According to DFT-r2SCAN, PdGeTe [Pca2$_{1}$] has a mean Bader charge on palladium atoms of -0.35 e, a mean Bader charge on germanium atoms of 0.44 e and a mean Bader charge on tellurium atoms of -0.09 e.
At the r²SCAN+rVV10 level, Ge$_{2}$SiF$_{8}$ [C2/m] shows a mean Bader charge on germanium atoms of 1.59 e, a mean Bader charge on silicon atoms of 3.41 e and a mean Bader charge on fluorine atoms of -0.83 e.
According to DFT-r2SCAN, MgHf [P-3m1] has a mean Bader charge on magnesium atoms of 0.59 e and a mean Bader charge on hafnium atoms of -0.59 e.
According to DFT-r2SCAN, ScZr$_{2}$InC [P4/mmm] has a mean Bader charge on scandium atoms of 1.50 e, a mean Bader charge on zirconium atoms of 1.36 e, a mean Bader charge on indium atoms of -1.82 e and a mean Bader charge on carbon atoms of -2.39 e.